Formula	Symmetry	Theory	Result
GeC3	Imm2	r²SCAN	mean distance from C to its 4 nearest neighbours 1.728 Å
YGe$_3$	No. 63	PBEsol	density of states within about 0.2 eV of the Fermi level 0.312 states/eV per atom